Calculated properties

HSE06-D3(BJ)//r²SCAN+rVV10 predicts that the reaction O-Si(OEt)3* + H2 → O-SiH(OEt)2* + EtOH (co-reactant's ligand exchange; following O-H* + Si(OEt)4 → O-Si(OEt)3* + EtOH; the grafted Si is bonded to one O of the surface) on α-cristobalite SiO2(101) with 4.9 single silanols per nm² (1.63 nm² cell) has a calculated thin-slab band gap including surface states before the reaction of 7.08 eV, a vacuum-referenced highest occupied level of the unreacted slab of -7.99 eV, a slab LUMO energy relative to vacuum before the reaction step of -0.90 eV, a calculated band gap Eg of the thin slab with surface states at the transition-state geometry of 6.72 eV, a calculated thin-slab band gap including surface states after the reaction and removal of any gaseous product of 7.50 eV and a highest occupied level of the slab relative to the vacuum level after the reaction and removal of any gaseous product of -8.26 eV.